First-principles data

With r2SCAN ΔSCF on r2SCAN+rVV10 geometries, we obtain for a C atom (bonded to 3 H and Si; C-Si 1.86 Å; one of 5 alike) of intact adsorbed SiMe3(NHSiMe3) on bare a-InGaZnO4 (at a coverage of 0.86/nm²) (remark: its lab check passed, but had no case like this; one small patch, and a learned potential made the glass; a bond of the surface opens) a core-level C 1s binding energy (from the vacuum level of the adsorbate-free surface, calibrated to one measured line) of 289.95 eV.

Calculations on a Zn atom (bonded to 4 O; 3.88 Å from the defect) at an O vacancy holding one H (charge -1; as H on metal; the missing O was bonded to 1 In, 1 Ga and 2 Zn; nearest metals Zn at 1.4 Å, Ga at 1.6 Å, Zn at 2.3 Å, In at 2.4 Å and Ga at 3.4 Å) in amorphous indium gallium zinc oxide with an atomic ratio of In:Ga:Zn = 1:3:2 with r2SCAN (remark: such values missed their lab check; a learned potential made the glass; it may ionize in a larger cell; metals trap two of the electrons, and in HSE06 such forms are almost never as stable as charge +1) yield a quadrupole coupling C_Q of ⁶⁷Zn of 32.4 MHz and a field-gradient asymmetry η of 0.36.

With r2SCAN, we obtain for an In atom (bonded to 6 O; to 5 O without the defect; 4.00 Å from the defect) at an O vacancy holding one H (charge +1; as H on metal; the missing O was bonded to 3 Ga; nearest metals Ga at 2.0 Å, Ga at 2.2 Å, Ga at 2.7 Å, Ga at 3.0 Å and Ga at 3.3 Å) in amorphous InGaO_x (In/Ga = 1/5) (remark: such values missed their lab check, which had only other elements; a learned potential made the glass; includes a lasting rearrangement of the glass) a quadrupole coupling C_Q of ¹¹⁵In of 212 MHz and a field-gradient asymmetry η of 0.85.

With transition-state theory on RPBE//r2SCAN+rVV10, we obtain for the etch step Cl2(g) → Cl (held as an anion, near the surface but with no covalent bond to it) + Cl (on 1 S) (Cl2 breaking its Cl-Cl bond) on monolayer WS2 (1.39 nm² cell) (remark: not checked against measurements) a log10 of the rate of crossing the barrier in s⁻¹ (from the gas at 1 Torr, per free site, 25 °C) of -28.6, a log10 of the rate of crossing the barrier in s⁻¹ (from the gas at 1 Torr, per free site, 250 °C) of -15.2 and a log10 of the rate of crossing the barrier in s⁻¹ (from the gas at 1 Torr, per free site, 600 °C) of -7.9.

Calculations on the aqueous species Cu(CH2N5)2⁻ (linear, singlet, ligand bound by 2 ring N; ligand, in any protonation state: 5-aminotetrazolate) with ωB97M-V/SMD//B3LYP-D4 with no outer waters yield a Wiberg bond order from Cu to the ligand's ring N of 0.29.

With r2SCAN with semicore states, we obtain for an O atom (bonded to 3 In at 2.06 to 2.15 Å) in amorphous indium gallium zinc oxide with an atomic ratio of In:Ga:Zn = 2:1:1 (no defects, quench #4) (remark: such values missed their lab check; a learned potential made the glass) a quadrupole coupling C_Q of ¹⁷O of 5.47 MHz.

With PBE0-D3(BJ)//ωB97X-D3(BJ), we obtain for the gas-phase dissociative electron attachment e⁻ + AlMeI2 → AlMeI + I⁻ (remark: not checked against measurements) a thermochemical threshold energy at 0 K of 0.52 eV.

Calculations on a single Cu adatom on Ir(111) with r2SCAN+rVV10 in VASP (remark: this method missed its lab check on barriers) yield a hopping diffusion barrier in the easiest direction of 0.164 eV.

With dielectric-dependent range-separated hybrid r2SCAN, we obtain for Si substitutional at the Te site of freestanding single-layer 2H-MoTe2 (remark: depends on the cell's size; a charge is only barely stable; such values missed their lab check) a transition level above valence band (+1/0) of 0.10 eV, a transition level below conduction band (+1/0) of 1.81 eV and a transition level relative to the vacuum level (+1/0) of -5.30 eV.

Calculations on an ordered monolayer of the silanetriol C6H7F9O3Si (O-H* + R-Si(OH)3 → O-Si(OH)2R* + H2O, R = 1H,1H,2H,2H-perfluorohexyl) on (0001) face of α-quartz (SiO2) carrying 9.7 geminal silanol groups per square nanometre (3.25 molecules/nm², 2 per cell) with optB88-vdW on rev-vdW-DF2 geometries (remark: this kind of calculation missed its lab check; such changes were mostly too negative; the silanes aren't cross-linked) yield a change in work function on coating (the step in the vacuum level, with no band bending) of 1.04 eV.

Calculations on one NH3 molecule in amorphous Si36F8O68 representing fluorosilicate glass (SiOF) with 7 at.% F (at the diffusion-path bottleneck for a single cell, surrounding ring of 10 Si and 10 O, nearest atom of the undisturbed glass 1.72 Å from the centre, closest gas–glass pair N–Si at 2.00 Å) with transition-state theory on r2SCAN+rVV10 (remark: not checked against measurements; the glass is a bond-switching model; may hold only below about 10^5 Pa; uncertain by an order of magnitude or more; a real film may be far more permeable) yield a log10 of the permeability in mol/(m s Pa) (that cell's, dilute gas, 25 °C) of -21.6.

With HSE06 ΔSCF on r2SCAN+rVV10 geometries, we obtain for a surface O atom (bonded to H and 2 Hf, and to Hf of the adsorbate; donating an H bond to O; 0.5 Å below the adsorbate-free surface's top heavy atom) beside intact adsorbed Hf(MeCp)2Me(OMe) on OH-terminated m-HfO2(-111) (terminal OH: 2.3 nm⁻², bridging OH: 2.3 nm⁻²) (at a coverage of 0.76/nm²) (remark: its lab check passed, but had no case like this) a core-level O 1s binding energy (from the vacuum level of the adsorbate-free surface, calibrated to one measured line) of 536.11 eV and a core-level O 1s binding-energy shift (relative to the substrate's own line) of 0.91 eV.